Simulation summary

## monoclinic HfO2 (P21/c), Ba on Hf's site next to Sn on Hf's site, charge -2, atom: Ba with 7 O at 2.39 to 2.65 Å, part of the defect
HSE06 ΔSCF on r²SCAN geometries results
remark: such values missed their lab check, which had only other elements
core-level Ba 3d binding-energy shift (relative to Ba on Hf's site at charge -2): 0.15 eV